Calculated properties

Q: What does PBEsol give for the band of the antisymmetric Ge-H stretch of GeH3 bonded to Ge (2 modes per cell) at the reacting site after the step GeH4(g) + Cl* → GeH3* + HCl(g) (at a surface Ge atom next to Si) on Cl-capped (001) face of silicon with 2×1 periodicity (computational cell 2.4 nm² in area) (remark: not checked against measurements; the product may have lower forms; rough, from few k-points)?
A: The IR intensity per cell summed over both in-plane directions is 160 km/mol.

Q: What does PBEsol give for the band of the O-H stretch of hydrogen-bonded OH bonded to Si (one mode per cell) at the reacting site after the step O-H* + InMe3 → O-InMe2* + CH4 on (101) surface of α-cristobalite SiO2 with 4.9 Q³ silanols/nm² (computational cell 1.6 nm² in area) (remark: not checked against measurements; the product may have lower forms)?
A: The I_IR per cell (E ⊥ surface) is 8.1 km/mol.